Simulation summary

LDA predicts that the (001) surface of FeCo₂Pd₂ intermetallic (space group C2/m) (10.4 Å thick film) (remark: doubtful: it includes the strain energy of another functional's geometry) has a specific surface energy of 2.6 J/m2. PBEsol predicts that the (001) surface of InBi intermetallic (space group P4/nmm) (4.9 Å thick film) has a specific surface energy of 0.3 J/m2. SevenNet-0 (machine-learned potential) predicts that the (110) surface of CoPt₂Ni intermetallic (space group Pmmm) (4.3 Å thick film) has a specific surface energy of 1.6 J/m2. PBEsol gives Sb₄Se₃Te₃(010) surface (space group C2/m) (8.3 Å thick film) a specific surface energy of 0.4 J/m2. PBE predicts that cubic AlN(110) surface (space group F-43m) (9.3 Å thick film) has a specific surface energy of 2.2 J/m2. LDA predicts that ZrCuSiP(100) surface (space group P4/nmm) (7.1 Å thick film) (remark: doubtful: it includes the strain energy of another functional's geometry) has a specific surface energy of 2.2 J/m2. PBEsol gives Ca₂NI(11-20) surface (space group R-3m) (5.6 Å thick film) a specific surface energy of 0.7 J/m2. PBE predicts that the (001) surface of cobalt palladium silicide CoPdSi₂ (space group P2₁) (13.8 Å thick film) (remark: doubtful: it includes the strain energy of another functional's geometry) has a specific surface energy of 1.1 J/m2.